Calculated properties

Compound & Symmetry & System & Method & Remark & Result \\
\hline
gas-phase dissociative electron attachment e⁻ + GaH2Et → GaH2 + C2H5⁻ & - & - & r²SCAN-D4//ωB97X-D3(BJ) & not checked against measurements & thermochemical threshold at 0 K 3.18 eV \\
tetragonal polymorph of HfO₂ (P42/nmc) with cerium replacing 6.25% of the host cations & - & unstressed, disorder represented by a single Hf₃₀Ce₂O₆₄ quasirandom cell & r²SCAN+rVV10 & - & V per cation 33.38 Å³ \\
NiSi & Pnma & free-standing (100) slab, 0.51 nm thick,, 8-atomic-layer slab, Si-terminated on both sides, unrelaxed spacing of 0.87 Å to the subsurface Ni layer & r²SCAN & - & electronic density of states at the Fermi energy, N(E_F) 0.649 states/(eV atom) \\
MoSi2 & I4/mmm & Sn on Mo's site & RPBE on r²SCAN geometries & not checked against measurements; may not be converged with the cell's size & solution energy of Sn relative to bulk Sn and bulk Mo 5.89 eV \\
polar o-HfO₂ with 6.25% of the cations replaced by Sc and 1.56% of the O sites left vacant as compensation & - & (001) thin film, -3% epitaxial strain, one Hf₃₀Sc₂O₆₃ SQS supercell, lowest unconstrained path found for ferroelectric switching of 32 f.u. & r²SCAN & not checked against measurements; the path passes a structure below both polar states & energy barrier to polarisation reversal, ΔE_b 25.4 meV per formula unit \\
isolated neutral Ru–Ir diatomic system & - & lowest-lying electronic state obtained & scalar-relativistic r²SCAN & - & energy of the highest occupied orbital at an internuclear distance of 0.9 Å -3.89 eV; energy of the highest occupied orbital at an internuclear distance of 1 Å -4.38 eV; energy of the highest occupied orbital at an internuclear distance of 1.1 Å -3.50 eV; energy of the highest occupied orbital at an internuclear distance of 1.2 Å -3.77 eV; energy of the highest occupied orbital at an internuclear distance of 1.3 Å -3.80 eV; energy of the highest occupied orbital at an internuclear distance of 1.4 Å -3.84 eV \\
baddeleyite (ZrO₂) & - & carbon-on-oxygen substitution (CO), charge +1, spin 1/2, on the O site with 3 Zr at a mean 2.09 Å, about C1 symmetry, nucleus: O with 3 Zr at 2.05 to 2.13 Å, 2.72 Å from the atom with the most spin & HSE06 & this charge is never the stable one & atomic p spin population ρ_p (PAW sphere) 0.030 electrons \\
monoclinic HfO₂ & P2₁/c & pair made of a fluorine-on-oxygen substitution and an oxygen vacancy (FO–VO), most favourable atomic arrangement for each defect charge & DD-r²SCAN & not checked against measurements & defect relaxation volume in charge state +1 at E_F = E_VBM -1.9 Å³; charge-state +1 relaxation volume, Fermi level pinned to the conduction band edge -0.6 Å³; slope of defect formation energy vs. (001) biaxial tensile strain, charge state +1, Fermi level at VBM 21 meV/%; linear coefficient of E_f(ε) for uniaxial stress in the [100] direction, ε > 0 in tension, charge state +1, ε_F at the VBM 36 meV/% \\
O vacancy near the amorphous HfO₂/amorphous In₃GaZn₂O₈ interface & - & 2.0 Å into the amorphous HfO2 from interface 1, total charge +2, reaction: H in the O vacancy + H on a nearby anion → the vacancy + H2 & r²SCAN & one path at one site in one model; only H's modes are counted; not checked against measurements & vibrational zero-point term in the forward activation barrier for ¹H -0.058 eV; forward-barrier shift from zero-point motion with deuterium -0.041 eV; ZPE correction to the reverse activation energy (H) -0.036 eV; ZPVE correction to the reverse reaction barrier with D -0.026 eV; ZPE correction to the reaction energy (H) -0.022 eV; zero-point energy contribution to ΔE of reaction, with deuterium -0.016 eV \\
bare (110) face of RuAl & - & F atom (in C2H6FSi; bonded to Si, and to Ru of the surface) of reacted SiMe3F (split into C2H6FSi (on Ru) and CH3 (on Ru)), adsorbed at a surface density of 1.00 × 10¹⁴ per cm² & RPBE ΔSCF on r²SCAN+rVV10 geometries & not checked against measurements; other products may be lower & core-level F 1s binding-energy shift (relative to F bonded to Si in gaseous SiMe3F, after adding the adsorbate-free surface's work function) -2.10 eV \\
the gas-phase dissociation CHFClBr → CFClBr + H & - & - & B2GP-PLYP-D3(BJ)//ωB97X-D3(BJ) & not checked against measurements & ΔE_diss(0 K) 4.02 eV \\
AlN(0001) with 3/4 ML NH₂ and 1/4 ML NH₃ on the top-layer Al atoms & - & reaction Mo(C6H6)2 → Mo(C6H6)* + C6H6, 1.00 nm² slab cell, gas phase at 10 Pa & transition-state theory on HSE06-D3(BJ)//r²SCAN+rVV10 & r2SCAN+rVV10 missed its lab check on sticking probabilities; a lower path may exist; a structure isn't fully relaxed; an upper limit; from a constrained structure, not a true saddle; the polar slab has an unscreened field; with estimated vibrations & lg of the reactive collision probability at the surface at 250 °C -22.2 \\
reaction MoCl₅(g) + e⁻ → MoCl₄⁺(g) + Cl(g) + 2e⁻ & - & - & CCSD(T)//ωB97X-D3(BJ) & not checked against measurements; some of this molecule's thresholds have a large triples correction & thermochemical threshold at 0 K 10.65 eV \\
amorphous Ga-Zn oxide (Ga:Zn = 1:5) & - & Zn atom (bonded to 4 O; 2.55 Å from the defect) at an O vacancy holding two H (charge +2; as one H on metal and a hydroxyl; the missing O was bonded to 2 Ga and 1 Zn; nearest metals Ga at 1.4 Å, Zn at 1.9 Å, Ga at 2.3 Å, Zn at 3.6 Å and Zn at 3.6 Å) & r²SCAN & not checked against measurements; a learned potential made the glass; includes a lasting rearrangement of the glass; without the cell's charged background, about 0.2 eV higher per unit of positive charge; with the core hole its sign may differ & initial-state Zn 1s core-level shift (CLS) from the mean Zn binding energy in the defect-free film -0.10 eV; change in the atom's initial-state Zn 1s binding energy on introducing the defect 0.02 eV \\
CoSi & P2₁3 & interstitial fluorine (Fᵢ), in equilibrium with F₂ at 1 bar, compound phases excluded & PBEsol on rescaled r²SCAN geometries & not checked against measurements & log10 of the fluorine solubility (atoms per host atom) at 100 °C -43.3; log10 of the fluorine solubility (atoms per host atom) at 400 °C -25.9; log10 of the fluorine solubility (atoms per host atom) at 800 °C -17.8 \\
the gas-phase dissociation GeF(OH)3 → Ge(OH)3 + F & - & - & ωB97M-V//ωB97X-D3(BJ) & not checked against measurements & ΔE_diss(0 K) 5.43 eV \\
Si₂₈B₆P₄O₇₅ model of BPSG with three B and two P for every 14 Si & - & one NH3 molecule, at the migration bottleneck of one glass model, inside a ring with 9 Si, 1 P and 10 O members, centred 2.12 Å from the nearest atom before gas insertion, tightest contact 1.93 Å from guest H to host O & rev-vdW-DF2 on r²SCAN+rVV10 geometries & not checked against measurements; the glass is a bond-switching model; a lower path may be missing & activation energy for permeation, from the gas phase to the top of the easiest path through the glass 0.70 eV; percolation barrier for diffusion through the glass, measured from the deepest site 1.63 eV \\
Mo (110), bare & - & trimethylindium adsorbed on a full inhibitor layer of butanethiol (bound by BuSH → C4H9S* + ½ H2; 5.9 per nm²), simulation cell cross-section 1.54 nm² & transition-state theory on r²SCAN+rVV10 & not checked against measurements; with estimated vibrations & activation energy for molecular desorption from the Arrhenius equation at 250 °C 0.35 eV; log10 of the prefactor of molecular desorption in s⁻¹ at 250 °C 16.3; log10[k_des,mol (s⁻¹)] at 150 °C 12.2; log10[k_des,mol (s⁻¹)] at 250 °C 13.0 \\
bis(N,N'-diisopropylacetamidinato)nickel adsorbed on hydroxylated α-Al2O3(0001), with 15.3 bridging OH per nm² & - & undissociated, 0.73 molecules/nm² & rev-vdW-DF2//r²SCAN+rVV10 & not checked against measurements & adsorption energy, negative when adsorption is favourable -1.14 eV \\
amorphous Si3N4 with 4.3 NH2 and 4.3 NH per nm² & - & reaction N-H* + HfCp(NMe2)3 → N-Hf(C5H5)(NMe2)2* + HNMe2 (HfCp(NMe2)3 = (cyclopentadienyl)tris(dimethylamido)hafnium) at a full inhibitor layer of hexafluoroacetylacetone (enol) (bound by Hhfac + NH2* → C5HO2F6* + NH3; 1.7 per nm²), 1.16 nm² cell & r²SCAN+rVV10 & not checked against measurements; an unconfirmed saddle; its edge-sharing tetrahedra may be unusually reactive; one patch of a glass that a learned potential made; the slab has a lower form & transition-state level, with the zero of energy at the separated reactants 1.13 eV; activation energy from the adsorbed state 1.85 eV; TS energy on the inhibited surface relative to that on the uninhibited surface, each at its best site 1.61 eV \\
wurtzite-type AlN with boron substituted on 4.17% of the cation sites & - & (0001) growth plane, 0% biaxial strain, one quasi-random Al₄₆B₂N₄₈ simulation cell, free of domain walls & r²SCAN & not checked against measurements & stiffness tensor element c11 414 GPa; stiffness tensor element c12 139 GPa; stiffness tensor element c13 107 GPa; stiffness tensor element c33 392 GPa; stiffness tensor element c44 125 GPa \\
2×1 reconstruction of the Si₀.₅Ge₀.₅ (100) surface terminated with one hydrogen per dimerized atom & - & HfCl4 adsorbed, simulation cell cross-section 1.22 nm² & HSE06-D3(BJ)//r²SCAN+rVV10 & not checked against measurements; one random arrangement of the alloy & adsorption energy of the intact molecule, negative when bound -0.74 eV \\
bare Ru(0001) facet & - & reaction Et* → CH2=CH2* + H* (ligand's decomposition on a metal; following C2H6 → Et* + H), periodic surface cell, 1.01 nm² & r²SCAN+rVV10 & - & zero-point vibrational energy correction to the barrier height -0.15 eV; ZPE correction to the reaction energy -0.12 eV \\
oxygen vacancy with incorporated hydrogen near the interface between amorphous Al₂O₃ and the amorphous InGa₃Zn₂O₈ beneath it & - & d_int = 0.7 Å (in a-Al₂O₃, from interface #1) & r²SCAN & one site in one model; one charge is only metastable; the passivant doesn't stay bonded at the defect; includes a wider rearrangement of the stack; the same calculation in HSE06 missed its lab check & (+3/+1) charge transition level above the a-InGa₃Zn₂O₈ VBM 2.23 eV \\